DFT results

Formula; Space group; Case; Method; Remark; Net moment [μB per atom]
Mo₅WFe₂S₈; P1; -; r2SCAN; -; 0.5
Fe₂PtAl₃; P4/mmm; -; BEEF-vdW; -; 0.1
(110) B2 ScCo surface; -; 8.7 Å thick film; PBEsol; doubtful; 0.1
ZrNbMn₄; P-3m1; -; HISS; -; 1.8
NiMn; P2/m; -; HSE06; -; 2.2
Sc2MnRh3; P-3m1; (10-10) surface, 11.5 Å film; PBEsol; -; 0.7
(110) MnFe₃PtNi₃ surface; P4mm; 9.2 Å thick film; WC; -; 1.9
(010) Fe₂AgS₃ surface; P2₁/c; 9.2 Å thick film; PBEsol; doubtful; 0.0